DFT results

Calculations on the H(i)–Al(Si) pair in 4H-carborundum (4H structure, charge state 0, at the silicon site coordinated by 4 carbon atoms at 1.88 to 1.89 Å) with DFT (r2SCAN) (remark: such values missed their lab check) yield an initial-state C 1s core-level shift ΔE_B with respect to the perfect crystal for the atom at 1.7 Å from the defect centre of 0.56 eV, an initial-state C 1s core-level shift ΔE_B with respect to the perfect crystal for the atom at 1.9 Å from the defect centre of -0.41 eV, a mean initial-state C 1s binding energy shift of 2 atoms at 2.3 Å from the defect centre, relative to the pristine crystal of -0.55 eV, a mean initial-state Si 2p binding energy shift of 2 atoms at 2.8 Å from the defect centre, relative to the pristine crystal of 0.05 eV, a mean initial-state Si 2p binding energy shift of 2 atoms at 2.9 Å from the defect centre, relative to the pristine crystal of -0.06 eV and an initial-state Si 2p core-level shift ΔE_B with respect to the perfect crystal for the atom at 3.0 Å from the defect centre of 0.23 eV.
With DFT (r2SCAN), we obtain for the O(C)–Be(C) pair in diamond (carbon) (q = -2) (remark: such values missed their lab check; one k-point can split like atoms by about 0.3 eV) an initial-state C 1s ΔBE referenced to the defect-free host (1 atom, distance to defect center 1.9 Å, algebraic minimum over 2 nonequivalent sites at that distance) of -4.14 eV, an initial-state ΔE_B(C 1s) w.r.t. perfect crystal (avg. of 2 atoms at r = 1.9 Å from defect center, higher-valued of 2 site types at this r) of 0.21 eV, a mean initial-state C 1s binding energy shift of 2 atoms at 2.1 Å from the defect centre, relative to the pristine crystal of -4.11 eV, an initial-state C 1s core-level shift ΔE_B with respect to the perfect crystal for the atom at 2.3 Å from the defect centre of -5.07 eV, a mean initial-state C 1s binding energy shift of 2 atoms at 2.5 Å from the defect centre, relative to the pristine crystal of -1.27 eV and a mean initial-state C 1s binding energy shift of 2 atoms at 2.6 Å from the defect centre, relative to the pristine crystal of -1.08 eV.